Cs2MnCl6 (110) surface (space group Fm-3m), 14.3 Å thick by HSE06 → computed energy band gap 2.19 eV
Mg3ZnAl (110) surface (space group C2/m), 8.4 Å thick by r2SCAN+D3(BJ) → vacuum work function 3.56 eV
Cu2CdSnTe4 (space group I-42m), P substituting for Te, 1 in 16 by r2SCAN+D3(BJ)-ATM → ΔE_sub 0.63 eV
ZrNiInSe3 (space group Cmcm), cobalt replacing nickel (CoNi), substituted fraction x = 1/6 by HSE06 (remark: doubtful: the run may have ended in a false, metastable or unconverged electronic or spin state) → total spin magnetic moment of the cell 7 μ_B
La3LuAl4O12 (space group Im-3m) by PBEsol → highest Γ-point phonon frequency of the simulation cell 764.6 1/cm
Cs3Ag3AsP (space group R3m) by r²SCAN → direction-averaged hole mass m_h (harmonic mean) 1.073 m_e, G_H 7.93 GPa, Hill-averaged Young's modulus 21.25 GPa, alloy formation enthalpy from the R-3m parent compounds Cs3Ag3P2 and Cs3Ag3As2 0.564 meV atom⁻¹, ν_VRH 0.340, polycrystalline longitudinal sound velocity 2.492 km s⁻¹
Mg2Nb2O7 (110) surface (space group C2/m), 15.5 Å thick by r²SCAN → surface formation energy 0.77 J m-2
SrAuAg (11-20) surface (space group P-6m2), 11.8 Å thick by r²SCAN → mean nearest-neighbour (NN) spacing 2.916 Å, film thickness measured between the outermost atomic centers 9.684 Å, minimum interatomic distance 2.712 Å
Y3ScC2Se2 (11-20) surface (space group P3m1), 3.7 Å thick by PBEsol → CBM depth below vacuum 2.37 eV
CrPd3Au (space group C2/c) by r2SCAN+rVV10 (remark: not the ground state) → net magnetic moment μ 0.77 μB per atom
CsBaIrH6 (space group F-43m), (110) surface, 8.8 Å film by HSE06 → computed minimum direct band gap 3.492 eV
YPt4Ge, (001) film, slab thickness of about 14 Å, indexed in the ordered cell, Y atoms nearest the surface replaced with La by WC → density of states within about 0.2 eV of the Fermi energy 0.400 states/eV per atom
Zn4SSe2Te (space group Amm2) by TPSSh → computed largest eigenvalue gap in the neighborhood of the Fermi level 1.417 eV, computed energy separation between the highest filled and lowest empty states 1.417 eV
Y6Ge2SbSe3 (space group P-1), neutral Sb-on-Y antisite (next to 1 Ge, 2 Sb and 3 Se), 36-atom cell, from the pure elements by PBEsol → defect formation energy 3.15 eV
LaNiAgSi2 (space group P4/nmm), neutral silver vacancy defect (VAg), periodic cell with 30 atoms by r²SCAN → density of states within about 0.4 eV of the Fermi energy 0.399 states/eV per atom
Sc4ZrCu5 (space group P4/mmm) by HISS → computed energy band gap 0.00 eV
BeHg2ZnSeTe3 (space group Pm) by HSE06 → formation energy per atom -0.42 eV per atom
Hf2RuSi2 (010) surface (space group C2/m), 4.0 Å thick by PBEsol → density of states within about 0.2 eV of the Fermi energy 0.812 states/eV per atom
Bi3AsSe3 (010) surface (space group P2_1/m), 4.2 Å thick by PBEsol → surface formation energy 0.28 J m-2
La2Au4Ga3Al (space group C222) by PBEsol → lattice parameter a 6.245 Å, lattice constant b 6.275 Å, c-axis lattice parameter 10.37 Å
Ca4Ag2ZnGa (11-20) surface (space group R-3m), 10.3 Å thick by WC → density of states within about 0.2 eV of the Fermi energy 0.701 states/eV per atom
orthorhombic LiInS2 (100) surface, 6.9 Å thick by r²SCAN → ionization energy 6.19 eV
PbGe3Te12 (space group I4/mmm) by r²SCAN → density of states within about 0.4 eV of the Fermi energy 0.392 states/eV per atom
Sn2Te5 (010) surface (space group C2/m), 10.7 Å thick by PET-MAD-S 1.6 (machine-learned potential) → surface formation energy 0.31 J m-2